Relaxed structures from a DFT study of Cu on Ga's site at the As core of the Frank partial of vacancy type in GaAs (F-43m)

They can include metastable forms and reference structures, such as a clean host or a free molecule. Learned potentials proposed many of the starting structures, and made any amorphous part.

The defect in the dipole's cell (As308CuGa307), relaxed in r2SCAN:
616
Lattice="21.3215 -21.2769 -1.8854 20.0624 21.2769 1.9412 0 0 16.0337" pbc="T T T"
As 23.973 -11.882 0.046
Ga 26.295 -11.055 0.019
As 26.293 -8.594 0.026
Ga 21.7 -7.757 0.044
Ga 28.54 -7.626 0
As 33.073 -7.47 0.023
Ga 14.814 -7.396 0.049
Ga 7.859 -6.652 0.044
Ga 35.273 -6.263 0.048
As 21.705 -5.311 0.042
As 28.512 -5.217 0.019
As 14.845 -4.968 0.044
Ga 24.007 -4.549 0.033
As 7.898 -4.188 0.036
Ga 30.552 -3.887 0.031
As 35.277 -3.737 0.047
Ga 10.262 -3.636 -0.037
Ga 3.342 -2.972 0.033
As 24.098 -2.114 0.03
Ga 29.539 -1.704 0.035
Ga 26.361 -1.229 0.015
As 3.478 -0.489 0.049
As 19.102 -18.343 0.094
Ga 21.49 -17.583 0.099
As 21.589 -15.119 0.073
Ga 23.951 -14.347 0.057
Ga 16.947 -14.099 0.073
As 17.001 -11.632 0.06
Ga 19.347 -10.948 0.059
Ga 12.431 -10.408 0.075
As 19.377 -8.498 0.052
As 12.445 -7.955 0.084
Ga 17.188 -4.332 0.059
Ga 37.635 -2.851 0.055
As 17.244 -1.913 0.078
Ga 19.558 -1.175 0.062
Ga 12.633 -0.664 0.096
As 37.706 -0.355 0.05
Ga 14.958 2.139 0.217
Cu 10.876 3.238 0.51
As 12.609 1.663 0.923
Ga 9.57 7.346 1.733
As 9.601 9.888 1.801
Ga 29.734 -10.703 1.946
As 7.396 6.087 1.9
As 14.087 7.649 1.918
As 16.308 11.024 1.948
Ga 11.686 11.31 1.901
Ga 27.503 -14.328 2.001
As 27.498 -11.822 2.014
As 22.839 -8.589 2.048
As 29.783 -8.219 1.997
Ga 25.151 -7.775 2.031
Ga 31.893 -6.8 2.025
As 25.147 -5.322 2.036
Ga 27.406 -4.393 2.018
As 31.89 -4.286 2.031
As 4.484 -3.859 2.037
Ga 34.052 -2.938 2.043
As 27.72 -1.961 2.025
As 13.711 -1.752 2.044
Ga 22.998 -1.254 2.042
As 34.062 -0.308 2.04
Ga 4.786 0.291 2.034
Ga 31.87 0.99 2.03
As 23.001 1.173 2.04
Ga 25.305 1.949 2.03
As 4.969 2.787 2.024
Ga 7.408 3.498 1.991
As 32.155 3.473 2.022
Ga 34.54 4.03 2.024
As 25.303 4.356 2.024
Ga 27.648 4.922 2.02
Ga 20.828 5.301 2.031
As 34.653 6.517 2.011
As 27.729 7.355 2.005
As 20.854 7.739 1.999
Ga 30.107 7.859 2.008
Ga 23.167 8.475 2
Ga 16.33 8.579 1.97
As 30.126 10.315 1.999
As 23.189 10.917 1.984
Ga 25.528 11.595 1.99
Ga 18.613 11.863 1.964
As 25.557 14.04 1.979
As 18.633 14.319 1.954
Ga 20.972 15.097 1.966
As 21.034 17.556 1.96
As 22.679 -18.412 2.108
Ga 17.936 -17.488 2.096
As 25.143 -15.162 2.056
As 18.065 -15.007 2.08
Ga 20.428 -14.277 2.076
As 20.48 -11.813 2.065
As 13.549 -11.34 2.069
Ga 22.818 -11.049 2.051
Ga 15.902 -10.722 2.068
As 15.924 -8.274 2.064
As 8.956 -7.578 2.055
Ga 18.27 -7.627 2.061
Ga 11.306 -6.978 2.061
As 18.296 -5.19 2.061
As 11.317 -4.497 2.061
Ga 20.609 -4.459 2.052
Ga 13.728 -4.145 2.052
Ga 6.869 -3.207 2.05
As 20.692 -2.022 2.053
Ga 16.085 -1.086 2.067
As 7.12 -0.715 2.053
Ga 38.945 0.454 2.054
As 16.263 1.31 2.074
Ga 18.533 2.096 2.055
As 18.537 4.525 2.053
Ga 13.899 5.252 2.177
As 11.488 4.729 2.518
As 12.784 1.474 3.408
As 10.864 6.851 3.714
Ga 12.897 8.27 3.905
As 12.892 10.704 3.921
Ga 15.13 11.77 3.948
As 15.146 14.247 3.94
As 17.497 17.596 3.948
Ga 26.294 -11.059 4.023
As 26.291 -8.597 4.03
As 12.449 -7.945 4.042
Ga 28.529 -7.612 3.993
As 33.073 -7.471 4.034
As 28.506 -5.207 4.016
Ga 24.01 -4.551 4.044
Ga 30.551 -3.885 4.027
As 35.276 -3.737 4.046
Ga 3.342 -2.972 4.034
Ga 29.536 -1.704 4.011
Ga 19.567 -1.172 4.047
Ga 26.362 -1.236 4.043
As 3.482 -0.489 4.014
Ga 1.152 0.392 4.003
As 30.53 0.493 4.038
Ga 35.355 0.516 4.036
As 26.393 1.145 4.05
Ga 21.877 2.015 4.043
Ga 15.091 2.12 4.015
As 35.616 3.048 4.032
Ga 3.754 3.637 3.998
As 28.734 4.111 4.045
As 21.919 4.449 4.041
Ga 31.122 4.475 4.039
Ga 24.225 5.188 4.045
As 31.213 6.932 4.017
Ga 33.577 7.478 4.019
As 24.279 7.617 4.003
As 17.442 7.779 3.991
Ga 26.618 8.27 3.989
Ga 19.739 8.583 4.001
As 26.644 10.702 3.988
As 19.748 11.03 3.975
Ga 29.018 11.241 4
Ga 22.074 11.788 3.984
As 22.111 14.242 3.974
Ga 24.463 14.95 3.985
Ga 17.463 15.127 3.955
Ga 19.865 18.395 3.959
As 19.96 20.872 3.954
As 19.107 -18.342 4.103
Ga 21.496 -17.584 4.11
As 21.593 -15.12 4.081
Ga 23.956 -14.35 4.065
Ga 16.947 -14.103 4.084
As 23.974 -11.884 4.052
As 17.001 -11.636 4.077
Ga 19.348 -10.949 4.071
Ga 12.438 -10.398 4.058
As 19.378 -8.497 4.069
Ga 21.702 -7.758 4.056
Ga 14.816 -7.386 4.075
Ga 7.857 -6.655 4.063
Ga 35.272 -6.264 4.052
As 21.707 -5.311 4.059
As 14.844 -4.954 4.075
Ga 17.191 -4.331 4.066
As 7.894 -4.188 4.072
Ga 37.634 -2.851 4.062
As 24.097 -2.116 4.053
As 17.255 -1.912 4.05
Ga 12.698 -0.843 4.082
As 37.704 -0.354 4.056
Ga 8.229 0.087 4.146
As 19.583 1.259 4.075
As 8.577 2.578 4.072
As 15.17 4.51 4.096
Ga 17.436 5.348 4.058
Ga 10.261 -3.665 4.165
Ga 11.069 3.059 4.231
As 10.339 -1.244 4.786
Ga 28.609 1.821 4.802
Ga 9.554 7.334 5.792
As 9.6 9.874 5.824
Ga 29.709 -10.655 5.936
As 7.357 6.134 5.902
As 13.995 7.51 5.946
Ga 11.687 11.308 5.919
Ga 27.5 -14.319 6.046
As 27.493 -11.811 6.027
As 29.772 -8.181 5.99
Ga 25.156 -7.776 6.04
Ga 31.888 -6.776 6.025
As 25.153 -5.323 6.045
Ga 27.413 -4.396 6.028
As 31.884 -4.264 6.035
As 4.464 -3.856 6.045
Ga 34.066 -2.947 6.049
As 27.743 -1.964 6.035
As 34.123 -0.335 6.048
Ga 4.661 0.329 6.035
Ga 31.929 0.87 6.039
Ga 25.214 1.907 6.045
As 4.957 2.811 6.008
As 32.153 3.409 6.03
Ga 7.385 3.586 6.027
Ga 34.525 4.021 6.035
As 25.339 4.336 6.034
Ga 27.67 5.055 6.028
Ga 20.818 5.294 6.047
As 34.652 6.51 6.026
As 27.715 7.452 6.013
As 20.867 7.735 5.999
Ga 30.11 7.878 6.016
Ga 16.255 8.512 5.986
Ga 23.178 8.478 6.004
As 30.134 10.33 6.008
As 23.191 10.918 5.99
As 16.281 10.976 5.959
Ga 25.535 11.577 5.998
Ga 18.592 11.839 5.975
As 25.559 14.028 5.992
As 18.623 14.302 5.963
Ga 20.965 15.089 5.973
As 21.033 17.551 5.965
As 22.695 -18.407 6.119
Ga 17.936 -17.487 6.103
As 25.143 -15.154 6.076
As 18.066 -15.008 6.089
Ga 20.429 -14.277 6.084
As 20.483 -11.813 6.073
As 13.539 -11.315 6.078
Ga 22.821 -11.049 6.059
Ga 15.898 -10.718 6.083
As 22.844 -8.59 6.057
As 15.918 -8.269 6.085
As 8.973 -7.584 6.064
Ga 18.264 -7.62 6.075
Ga 11.357 -7.099 6.073
As 18.282 -5.183 6.08
As 11.408 -4.673 6.077
Ga 20.598 -4.458 6.065
Ga 13.749 -4.042 6.076
Ga 6.831 -3.178 6.069
As 20.65 -2.022 6.073
As 13.874 -1.608 6.066
Ga 22.965 -1.262 6.056
Ga 16.215 -1.041 6.069
As 6.919 -0.648 6.093
Ga 38.955 0.454 6.062
As 22.932 1.166 6.06
As 16.122 1.364 6.096
Ga 18.437 2.111 6.065
As 18.519 4.538 6.079
Ga 13.995 5.062 6.14
As 12.047 3.505 6.473
As 10.374 -1.205 7.309
Ga 28.61 1.826 7.274
Ga 12.697 -0.532 7.927
As 10.704 6.882 7.851
Ga 12.846 8.206 7.944
As 12.878 10.666 7.93
As 15.14 14.245 7.947
Ga 26.293 -11.052 8.041
As 26.294 -8.593 8.043
Ga 28.535 -7.613 8.011
As 33.067 -7.443 8.037
As 28.509 -5.207 8.03
Ga 30.552 -3.882 8.042
Ga 10.274 -3.624 7.977
Ga 29.538 -1.702 8.05
Ga 26.363 -1.234 8.034
Ga 8.334 0.191 7.971
Ga 1.159 0.398 8.039
As 30.53 0.496 8.038
As 26.397 1.147 8.034
As 35.617 3.046 8.039
Ga 3.777 3.647 8.014
As 28.735 4.12 8.015
Ga 31.124 4.478 8.019
Ga 24.223 5.186 8.022
As 31.215 6.936 8.019
Ga 33.575 7.495 8.024
As 24.277 7.616 8.013
As 17.467 7.798 7.984
Ga 26.616 8.267 8.033
Ga 19.761 8.593 7.993
As 26.642 10.699 8.013
As 19.757 11.037 7.98
Ga 29.014 11.239 8.012
Ga 15.114 11.76 7.954
Ga 22.081 11.793 7.991
As 22.112 14.246 7.981
Ga 24.462 14.953 7.989
Ga 17.461 15.127 7.962
As 17.5 17.599 7.955
Ga 19.873 18.401 7.967
As 19.986 20.878 7.963
As 19.106 -18.341 8.109
Ga 21.495 -17.581 8.114
As 21.589 -15.118 8.09
Ga 23.95 -14.344 8.081
Ga 16.95 -14.099 8.093
As 23.973 -11.881 8.064
As 17.004 -11.632 8.086
Ga 19.351 -10.946 8.078
Ga 12.434 -10.399 8.094
As 19.38 -8.495 8.076
As 12.445 -7.942 8.106
Ga 21.704 -7.756 8.064
Ga 14.805 -7.355 8.086
Ga 7.867 -6.643 8.062
Ga 35.272 -6.254 8.061
As 21.707 -5.31 8.066
As 14.826 -4.912 8.096
Ga 24.011 -4.551 8.051
Ga 17.178 -4.306 8.084
As 7.911 -4.173 8.053
As 35.276 -3.73 8.061
Ga 3.353 -2.957 8.051
Ga 37.635 -2.848 8.07
As 24.098 -2.116 8.054
As 17.219 -1.884 8.119
Ga 19.541 -1.163 8.089
As 3.496 -0.472 8.068
As 37.705 -0.353 8.066
Ga 35.356 0.515 8.06
As 19.543 1.268 8.078
Ga 21.848 2.015 8.07
As 8.565 2.823 8.085
As 21.916 4.449 8.053
Ga 17.429 5.375 8.097
Ga 15.025 2.135 8.159
As 15.167 4.535 8.182
As 12.616 1.881 8.335
Ga 10.637 4.41 8.275
Ga 9.466 7.606 9.794
As 14.114 7.657 9.94
As 9.524 10.057 9.875
Ga 11.684 11.349 9.916
Ga 29.677 -10.608 10.017
As 29.759 -8.149 10.036
Ga 31.891 -6.774 10.046
Ga 27.41 -4.394 10.039
As 31.885 -4.267 10.049
As 27.726 -1.962 10.044
Ga 4.817 0.315 10.047
Ga 31.872 0.991 10.046
Ga 25.294 1.948 10.05
As 4.97 2.818 10.045
As 32.156 3.474 10.038
Ga 34.541 4.031 10.04
As 25.301 4.355 10.043
Ga 27.647 4.924 10.038
As 7.37 6.191 9.961
As 34.656 6.518 10.029
As 27.73 7.357 10.023
As 20.862 7.742 10.007
Ga 30.108 7.861 10.025
Ga 23.174 8.478 10.013
Ga 16.356 8.594 9.983
As 30.13 10.318 10.017
As 23.195 10.922 9.998
As 16.315 11.034 9.964
Ga 25.534 11.602 10.006
Ga 18.621 11.871 9.981
As 25.565 14.049 9.996
As 18.639 14.326 9.97
Ga 20.98 15.106 9.983
As 21.043 17.565 9.977
As 22.678 -18.409 10.125
Ga 17.938 -17.49 10.112
As 25.13 -15.155 10.09
As 18.066 -15.011 10.097
Ga 20.429 -14.279 10.095
Ga 27.478 -14.307 10.074
As 20.483 -11.814 10.082
As 27.479 -11.799 10.055
As 13.55 -11.334 10.086
Ga 22.82 -11.05 10.071
Ga 15.9 -10.707 10.087
As 22.844 -8.591 10.066
As 15.92 -8.253 10.086
Ga 25.154 -7.775 10.052
As 8.966 -7.565 10.071
Ga 18.268 -7.612 10.079
Ga 11.314 -6.946 10.078
As 25.152 -5.323 10.054
As 18.286 -5.173 10.084
As 11.318 -4.457 10.085
Ga 20.603 -4.451 10.072
Ga 13.698 -3.958 10.071
As 4.507 -3.834 10.052
Ga 6.896 -3.164 10.059
Ga 34.052 -2.93 10.059
As 20.675 -2.013 10.078
As 13.608 -1.521 10.079
Ga 22.986 -1.252 10.062
Ga 16.025 -1.028 10.099
As 7.183 -0.646 10.06
As 34.064 -0.304 10.056
Ga 38.947 0.456 10.068
As 22.984 1.176 10.065
Ga 18.448 2.104 10.093
Ga 7.375 3.615 10.09
As 18.525 4.535 10.095
Ga 20.821 5.303 10.06
As 16.153 1.365 10.157
Ga 13.981 5.267 10.191
As 11.559 4.766 10.647
As 12.583 1.71 11.744
As 10.87 6.955 11.653
Ga 12.936 8.323 11.915
As 12.899 10.746 11.926
Ga 28.519 -7.592 12.043
As 33.071 -7.454 12.049
Ga 3.351 -2.961 12.047
Ga 29.539 -1.701 12.035
As 3.49 -0.478 12.017
Ga 1.155 0.396 12.013
As 35.617 3.048 12.049
Ga 3.751 3.643 12.033
As 31.215 6.935 12.035
Ga 33.579 7.481 12.035
As 24.279 7.62 12.02
As 17.473 7.796 12
Ga 26.619 8.274 12.006
Ga 19.765 8.593 12.01
As 26.649 10.709 12.004
As 19.762 11.042 11.99
Ga 29.024 11.251 12.016
Ga 15.142 11.793 11.963
Ga 22.087 11.8 11.999
As 15.151 14.265 11.954
As 22.126 14.257 11.989
Ga 24.479 14.969 12.001
Ga 17.47 15.138 11.97
As 17.501 17.605 11.963
Ga 19.87 18.402 11.974
As 19.963 20.878 11.966
As 19.105 -18.344 12.12
Ga 21.493 -17.587 12.129
As 21.587 -15.123 12.103
Ga 23.947 -14.351 12.097
Ga 16.947 -14.105 12.098
As 23.967 -11.885 12.078
As 17.002 -11.638 12.087
Ga 26.282 -11.05 12.061
Ga 19.349 -10.948 12.085
Ga 12.44 -10.387 12.073
As 26.287 -8.59 12.059
As 19.379 -8.497 12.079
As 12.446 -7.931 12.056
Ga 21.703 -7.757 12.071
Ga 14.801 -7.331 12.079
Ga 7.858 -6.649 12.074
Ga 35.274 -6.255 12.068
As 21.709 -5.311 12.071
As 28.501 -5.193 12.051
As 14.813 -4.881 12.074
Ga 24.012 -4.551 12.06
Ga 17.171 -4.303 12.085
As 7.893 -4.181 12.08
Ga 30.553 -3.882 12.055
As 35.277 -3.731 12.062
Ga 37.636 -2.847 12.078
As 24.1 -2.116 12.065
As 17.209 -1.881 12.075
Ga 19.532 -1.159 12.067
Ga 26.365 -1.235 12.059
As 37.706 -0.351 12.07
As 30.533 0.495 12.055
Ga 35.357 0.516 12.053
As 26.398 1.146 12.061
As 19.536 1.272 12.102
Ga 21.843 2.018 12.062
Ga 14.924 2.15 12.136
As 8.552 2.641 12.13
As 28.737 4.115 12.061
As 21.915 4.452 12.064
Ga 31.125 4.477 12.055
Ga 24.223 5.19 12.063
Ga 17.403 5.364 12.096
Ga 10.255 -3.642 12.195
Ga 12.64 -0.618 12.239
Ga 8.257 0.122 12.196
As 15.125 4.539 12.182
Ga 10.96 3.349 12.594
Ga 28.613 1.824 12.815
As 10.321 -1.237 12.861
Ga 9.562 7.366 13.753
As 9.589 9.905 13.833
As 7.383 6.113 13.932
As 14.109 7.652 13.935
Ga 11.681 11.33 13.925
As 27.498 -11.821 14.05
Ga 29.724 -10.682 13.974
As 29.778 -8.203 14.021
As 4.943 2.804 14.04
As 32.154 3.41 14.047
As 25.344 4.338 14.048
Ga 27.674 5.058 14.043
As 34.652 6.51 14.042
As 27.716 7.455 14.03
As 20.864 7.736 14.02
Ga 30.111 7.883 14.032
Ga 23.176 8.478 14.023
Ga 16.346 8.589 13.996
As 30.137 10.336 14.024
As 23.192 10.919 14.007
As 16.317 11.033 13.973
Ga 25.536 11.579 14.014
Ga 18.622 11.871 13.99
As 25.561 14.031 14.008
As 18.639 14.326 13.978
Ga 20.979 15.104 13.989
As 21.042 17.564 13.979
As 22.685 -18.412 14.14
Ga 17.934 -17.49 14.12
As 25.151 -15.163 14.095
As 18.062 -15.01 14.105
Ga 20.424 -14.279 14.103
Ga 27.518 -14.332 14.058
As 20.479 -11.814 14.09
As 13.538 -11.315 14.091
Ga 22.815 -11.048 14.08
Ga 15.896 -10.718 14.085
As 22.841 -8.589 14.075
As 15.916 -8.268 14.071
Ga 25.15 -7.77 14.063
As 8.97 -7.582 14.079
Ga 18.263 -7.622 14.082
Ga 11.354 -7.096 14.091
Ga 31.89 -6.786 14.052
As 25.151 -5.319 14.065
As 18.281 -5.185 14.079
As 11.402 -4.672 14.096
Ga 20.597 -4.458 14.073
Ga 27.41 -4.388 14.059
As 31.887 -4.272 14.06
Ga 13.735 -4.008 14.108
As 4.452 -3.87 14.06
Ga 6.815 -3.198 14.074
Ga 34.067 -2.951 14.069
As 20.649 -2.023 14.072
As 27.744 -1.958 14.058
Ga 22.964 -1.262 14.064
Ga 16.174 -1.025 14.113
As 6.879 -0.688 14.078
As 34.124 -0.337 14.065
Ga 4.644 0.322 14.054
Ga 38.955 0.452 14.078
Ga 31.932 0.87 14.056
As 22.937 1.166 14.061
Ga 25.218 1.909 14.052
Ga 18.39 2.113 14.108
Ga 7.381 3.532 14.118
Ga 34.526 4.021 14.051
As 18.501 4.54 14.104
Ga 20.805 5.295 14.067
As 13.826 -1.568 14.159
As 16.059 1.379 14.169
Ga 13.928 5.252 14.177
As 11.621 4.558 14.738
Ga 28.613 1.825 15.287
As 10.309 -1.209 15.382
As 10.898 6.826 15.678
Ga 12.917 8.287 15.912
As 12.896 10.72 15.933
Ga 8.197 0.147 15.997
As 26.398 1.151 16.045
Ga 3.766 3.633 16.04
As 28.737 4.119 16.03
Ga 31.125 4.478 16.035
Ga 24.228 5.188 16.034
As 31.214 6.936 16.034
Ga 33.574 7.495 16.039
As 24.275 7.617 16.032
As 17.46 7.782 16.012
Ga 19.752 8.581 16.019
As 26.641 10.7 16.03
As 19.753 11.03 15.999
Ga 29.012 11.242 16.027
Ga 15.135 11.786 15.969
Ga 22.076 11.786 16.009
As 22.106 14.239 15.998
As 15.149 14.263 15.963
Ga 24.454 14.943 16.006
Ga 17.47 15.138 15.979
As 17.503 17.606 15.972
Ga 19.876 18.404 15.983
As 19.988 20.88 15.975
Ga 1.151 0.392 16.058
As 30.53 0.494 16.054
Ga 35.356 0.513 16.078
As 19.577 1.256 16.07
Ga 21.872 2.014 16.073
As 8.602 2.608 16.086
As 35.615 3.044 16.056
As 21.923 4.448 16.061
Ga 17.374 5.348 16.111
Ga 26.615 8.268 16.051
As 15.083 4.54 16.19
